crystal & space group & system & method & remark & ΔE$_{f}$ [eV per atom] \\
\hline
monoclinic Au$_{4}$Ag$_{3}$Cd$_{2}$ & C2/m & - & DFT-HSE06 & - & -0.14 \\
monoclinic NiTa$_{2}$S$_{6}$ & C2/m & sheet, 1L & rVV10 & - & -0.87 \\
rhombohedral InCrO$_{2}$ & R-3m & - & DFT-HSE06 & doubtful: it includes the strain energy of another functional's geometry & -1.77 \\
AgGaSTe & Cc & - & r²SCAN+SOC & doubtful: it includes the strain energy of another functional's geometry & -0.46 \\
tetragonal La$_{4}$Sc & I4/mmm & - & DFT-HSE06 & doubtful: it includes the strain energy of another functional's geometry & 0.04 \\
Mg2Y3In & P4/mmm & - & DFT-HSE06 & doubtful: it includes the strain energy of another functional's geometry & -0.32 \\
orthorhombic Mg$_{5}$Rh$_{6}$Bi & Cmmm & - & N12 & doubtful: it includes the strain energy of another functional's geometry & -0.45 \\
Cu2HgSnSe2S2 & Fmm2 & - & DFT-r2SCAN & - & -0.36 \\
orthorhombic Sr$_{2}$HfTe$_{4}$ & Pbam & - & DFT-r2SCAN & - & -1.51 \\
monoclinic K$_{3}$Na$_{3}$Cd$_{3}$Sn$_{2}$PbS$_{12}$ & C2 & - & PET-OMAD-S (machine-learned potential) & - & -0.78 \\
orthorhombic La$_{2}$CuNiRu$_{2}$Ge$_{4}$ & C222 & - & BEEF-vdW & - & -0.55 \\
tetragonal ordered BaCoSi$_{0.25}$Ge$_{0.75}$ & I4mm & - & SOGGA & doubtful: it includes the strain energy of another functional's geometry & -0.44 \\
rhombohedral ScZr$_{2}$Rh$_{4}$Zn & R-3m & - & DFT-PBEsol & - & -0.82 \\
Zr2Nb2CN & P4mm & - & rev-vdW-DF2 & - & -0.71 \\
monoclinic ZrVSe$_{4}$ & P2/m & sheet, 1L & HSE06+D3(BJ) & doubtful: it includes the strain energy of another functional's geometry & -0.96 \\
rhombohedral Ag$_{3}$AsO$_{3}$ & R3c & - & DFT-PBEsol & - & -0.52 \\
monoclinic CuIrRu$_{8}$Ni$_{6}$ & C2/m & - & r²SCAN+rVV10 & - & 0.19 \\
LaPd4Sn6 & I-42m & - & DFT-r2SCAN & - & -0.50 \\
orthorhombic ordered In$_{0.125}$Ga$_{0.625}$Al$_{0.25}$P$_{0.25}$As$_{0.75}$ & Fmm2 & - & PET-OMat-S (machine-learned potential) & - & -0.37 \\
orthorhombic Hf$_{2}$ZrIrAu$_{2}$Al$_{3}$ & Amm2 & - & DFT-HSE06 & doubtful: it includes the strain energy of another functional's geometry & -0.85 \\
hexagonal Nb$_{2}$Cr$_{3}$Si & P6$_{3}$/mmc & - & rSCAN & - & -0.22 \\
Hf2ZrVMn2Si4 & Cm & - & DFT-HSE06 & - & -0.34 \\
tetragonal CaTeMoO$_{6}$ & P-42$_{1}$m & - & r²SCAN+rVV10 & - & -2.22 \\
ScTiTaO6 & P42nm & - & GAM & doubtful: it includes the strain energy of another functional's geometry & -2.67 \\
FeCo3 & I4/mmm & - & PET-OMat-S (machine-learned potential) & - & 0.01 \\
cubic ordered Fe$_{3}$Si$_{0.25}$Ge$_{0.75}$ & Pm-3m & - & DFT-PBEsol & - & -0.22 \\
cubic Y$_{6}$In$_{2}$C & Fm-3m & - & r²SCAN-L & doubtful: it includes the strain energy of another functional's geometry & -0.50 \\
trigonal Ba$_{3}$Sc$_{2}$ZrO$_{9}$ & P-3m1 & - & r²SCAN+D3(BJ)-ATM & - & -3.27 \\
Cd3Hg2S4Se & I-4m2 & - & DFT (LDA) & doubtful: it includes the strain energy of another functional's geometry & -0.48 \\
L12 TiPt$_{3}$ & Pm-3m & - & DFT-r2SCAN & - & -0.92 \\
orthorhombic BaSr$_{2}$TaN$_{3}$ & Amm2 & - & BLYP & doubtful: it includes the strain energy of another functional's geometry & -1.26 \\
cubic Ba$_{2}$ZnSeO$_{6}$ & Fm-3m & - & DFT-r2SCAN & - & -1.98 \\